PBEsol gives Ti2CN (space group P4/mmm) a volumetric mass density of 5.282 g/cm^3, an average nearest-neighbor distance of 2.121 Å, a mean N–neighbor distance (6 nearest neighbors) of 2.123 Å and a mean C–neighbor distance (6 nearest neighbors) of 2.123 Å.
PBE predicts that In2Al3As4Sb (space group R3m) has a lowest zone-centre optic mode frequency (negative when imaginary) of 33.33 cm⁻¹.
LDA gives a (110) film of NiW (thickness ≈ 9 Å, Pt substituted for the outermost W) an E_vac − EF of 5.35 eV.
PBEsol gives diamond-cubic Ge(001) surface (space group Fd-3m) (10.0 Å layer with hydrogen surface passivation) a surface formation energy with respect to the bulk and H2 molecules of 0.602 J/m2.
PBE predicts that the Sb_{S} defect in S (space group P3_221) (1/27 substitution) has an energy of substitution of 0.46 eV.
r²SCAN+rVV10 gives a sheet of SbPO4 (space group P2_1/m) (thickness 1 layer) an ionization potential of 6.98 eV.
PBE predicts that AlInN2 (space group P-4m2) has a mean atomic volume of 13.1 Å³/atom.
LDA gives the neutral Sb_{Ga} defect in GaAlSb2 (space group P3m1) (supercell size: 36 atoms) (remark: doubtful) a net spin magnetic moment per cell of 0.135 μ_B and a largest local magnetic moment (spin contribution) of 0.023 μ_B.